Sr4AsBiO [I4mm] / MACE-MPA-0+D3(BJ) (machine-learned potential) / volume per atom 29.1 Å^3/atom
Ba3CoO6 [C2/m] / r²SCAN (remark: without LO-TO splitting) / highest-frequency Γ mode without LO–TO splitting 653 cm-1
SrCa2LaNi [P4/mmm] / MS-B86bl / volume per atom 37.4 Å^3/atom
ordered PbGe0.75Sn0.25 [R3m] / LDA / near-Fermi-level density of states (DOS, window half-width ≈ 0.2 eV) 0.168 states/eV per atom
SrCa3S4 [Cmmm] / BEEF-vdW (remark: without LO-TO splitting) / highest-frequency Γ mode without LO–TO splitting 266 cm-1
Y2PtGa [Amm2] / HSE06 / calculated energy gap 0.00 eV
Sn2Ge3SeTe4 [R3m] / optB88-vdW / CBM effective mass 0.37 m_e
ordered Sr0.8Ca0.2S [I4/mmm] / GGA-PBEsol / calculated minimum direct energy gap 2.315 eV
SrYScTe4 [P2/m], (001)-plane biaxial strain: +2.4% / AM05 / calculated minimum direct energy gap 0.663 eV
ordered Cd0.4Hg0.4Zn0.2Se [R3m], (10-10)-plane biaxial strain: +2.4% / r²SCAN / strain energy 7.273 meV per atom / average in-plane stress (tensile positive) 1.737 GPa
OsAlO4 [P21/c] / optPBE-vdW / near-Fermi-level density of states (DOS, window half-width ≈ 0.4 eV) 0.546 states/eV per atom / spin polarization P close to the Fermi level -19.11 % / largest single-site spin moment (m_max) 0.477 Bohr magnetons
NbTiGe2 [P2/m], on the lattice of HfTiGe2 / GGA-PBEsol / electron-phonon resistivity at 300 K 42.5 uOhm cm
Zr3Pt2RuZn3 [P-62m] / r²SCAN / mass per unit volume 10.38 g/cm^3 / mean nearest-neighbour (NN) spacing 2.673 Å / length of lattice vector a 7.243 Å / lattice constant c 3.385 Å / average distance from the Ru site to its 9 nearest neighbors 2.664 Å
AlIn3P3Sb [Pm], -2.4% uniaxial strain along [100] / r²SCAN / length of lattice vector a 5.802 Å / cell parameter along the b axis 4.232 Å / lattice constant c 8.530 Å / mass per unit volume 4.647 g/cm^3 / mean nearest-neighbour (NN) spacing 2.503 Å / shortest In–neighbor distance in the first coordination shell 2.549 Å
MgCdSn2Sb4 [I-4] / rSCAN (remark: doubtful: it includes the strain energy of another functional's geometry) / heat of formation -0.15 eV per atom
ordered AlP0.5Sb0.5 [P-4m2], (110)-plane biaxial strain: +2% / WC / calculated minimum direct energy gap 0.464 eV
Sc2NiAl [Pmm2] / HSE06 / heat of formation -0.48 eV per atom
Zr2AlC [R-3m] / HSE06 / volume per atom 17.2 Å^3/atom
ZnSnF6 [P312] / PET-MAD-S 1.6 (machine-learned potential) (remark: without LO-TO splitting) / highest-frequency Γ mode without LO–TO splitting 598 cm-1
ordered LiCaP0.5As0.5 [P-6m2] / HSE06 / calculated energy gap 1.84 eV
KRbTlI3 [C2/c] / GGA-PBEsol / compression modulus 13 GPa
K2H6GeO6 [R-3] / r²SCAN / calculated energy gap 5.05 eV
Cu2NiZrO4 [P2/m] / vdW-DF-cx / directionally averaged hole effective mass (harmonic mean) 1.184 m_e / largest single-site spin moment (m_max) 1.498 Bohr magnetons
KB2BiO6 [R-3] / LDA / relative permittivity εr (electronic contribution, averaged over directions) 3.808 / directionally averaged long-wavelength refractive index 1.952 / linear birefringence (e-ray index minus o-ray index) -0.472